Computed values

According to DFT (PBEsol), NaCl-type calcium telluride (+2% axial strain in the [001] direction) (remark: without LO-TO splitting) has a highest phonon wavenumber at q = 0 (without LO–TO splitting) of 166 cm⁻¹.
At the PET-OMat-S+D3(BJ) (machine-learned potential) level, tetragonal ZnHgI4 (space group P-4m2) (-1.2% isotropic strain within the (001) plane) (remark: without LO-TO splitting) shows a highest phonon wavenumber at q = 0 (without LO–TO splitting) of 201 cm⁻¹.
At the r2SCAN meta-GGA level, rutile TiO2 (space group P42/mnm) (-0.5% biaxial strain in the (001) plane) (remark: without LO-TO splitting) shows a highest phonon wavenumber at q = 0 (without LO–TO splitting) of 821 cm⁻¹. In the lab, unstrained TiO2 (rutile, P42/mnm) shows a highest zone-centre phonon of 826 cm⁻¹ (Raman-active B2g mode).
At the DFT (PBE) level, trigonal Al2GaNP2 (space group P3m1) (under 4.5 GPa pressure) (remark: without LO-TO splitting) shows a highest phonon wavenumber at q = 0 (without LO–TO splitting) of 693 cm⁻¹.
At the MACE-MPA-0+D3(BJ) (machine-learned potential) level, trigonal InGa3Se2S2 (space group P3m1) (remark: without LO-TO splitting) shows a highest phonon wavenumber at q = 0 (without LO–TO splitting) of 319 cm⁻¹.
According to DFT (PBEsol), a two-dimensional crystal of MoSSe (remark: without LO-TO splitting) has a highest phonon wavenumber at q = 0 (without LO–TO splitting) of 442 cm⁻¹.
According to MACE-MPA-0 (machine-learned potential), orthorhombic TiMoSi2 (space group Pmm2) (remark: doubtful: it relaxed to a cell whose proportions differ from the given one's by over 8%; without LO-TO splitting) has a highest phonon wavenumber at q = 0 (without LO–TO splitting) of 321 cm⁻¹.
According to DFT (PBEsol), trigonal Mg2ZnO3 (space group P-3m1) (under uniaxial strain of +1.6% in the [0001] direction, other dimensions fixed) (remark: without LO-TO splitting) has a highest phonon wavenumber at q = 0 (without LO–TO splitting) of 601 cm⁻¹.
According to DFT (PBEsol), Ca6AgIn (space group P-6m2) (remark: without LO-TO splitting) has a highest phonon wavenumber at q = 0 (without LO–TO splitting) of 211 cm⁻¹.
According to PET-MAD-S 1.6 (machine-learned potential), AgPd6AuSn4 (space group P-3m1) (remark: without LO-TO splitting) has a highest phonon wavenumber at q = 0 (without LO–TO splitting) of 171 cm⁻¹.
At the DFT (PBE) level, cubic titanium carbide (remark: without LO-TO splitting) shows a highest phonon wavenumber at q = 0 (without LO–TO splitting) of 513 cm⁻¹.
According to DFT (PBEsol), GeSiO4 (space group Cmmm) (-2% biaxial strain in the (001) plane) (remark: without LO-TO splitting) has a highest phonon wavenumber at q = 0 (without LO–TO splitting) of 922 cm⁻¹.
At the MACE-MPA-0 (machine-learned potential) level, hexagonal PdSc2SnO6 (space group P-6m2) (remark: without LO-TO splitting) shows a highest phonon wavenumber at q = 0 (without LO–TO splitting) of 646 cm⁻¹.
According to DFT (PBE), rhombohedral K2CdSe2O6 (space group R-3m) (+0.5% isotropic strain within the (0001) plane) (remark: without LO-TO splitting) has a highest phonon wavenumber at q = 0 (without LO–TO splitting) of 771 cm⁻¹.
At the DFT-LDA level, trigonal Al2AsBi (space group P3m1) (remark: without LO-TO splitting) shows a highest phonon wavenumber at q = 0 (without LO–TO splitting) of 351 cm⁻¹.
According to DFT-LDA, rhombohedral cesium hexafluorobismuthate (space group R-3) (remark: without LO-TO splitting) has a highest phonon wavenumber at q = 0 (without LO–TO splitting) of 545 cm⁻¹.